Computed values

With r²SCAN, we obtain for Cl1 F5 K2 Te1 [P2_1/c, No. 14] a n(Cl 3p) per atom summed over filled states of 5.8, a centre of gravity of the occupied Cl 3p states with respect to the top of the valence band of -0.23 eV, a n(F 2p) per atom summed over filled states of 5.6 and a centre of gravity of the occupied F 2p states with respect to the top of the valence band of -3.70 eV. With r²SCAN, we obtain for Si1 Sr2 Zn1 [P2_1/m, No. 11] a n(Zn 3d) per atom summed over filled states of 10, a centroid of the occupied Zn 3d PDOS (E_F = 0) of -7.29 eV, a n(Si 3p) per atom summed over filled states of 4.3 and a centroid of the occupied Si 3p PDOS (E_F = 0) of -1.56 eV. Calculations on Ca4 Cu1 Pt3 [Pmm2, No. 25] with r²SCAN yield a n(Pt 5d) per atom summed over filled states of 9.5, a centroid of the occupied Pt 5d PDOS (E_F = 0) of -2.75 eV, a n(Cu 3d) per atom summed over filled states of 9.9 and a centroid of the occupied Cu 3d PDOS (E_F = 0) of -2.84 eV. Calculations on Al1 Ba2 Bi1 O6 [R-3m, No. 166] with r²SCAN yield a n(Al 3p) per atom summed over filled states of 0.6, a centre of gravity of the occupied Al 3p states with respect to the top of the valence band of -3.46 eV, a n(O 2p) per atom summed over filled states of 5.2 and a centre of gravity of the occupied O 2p states with respect to the top of the valence band of -1.90 eV.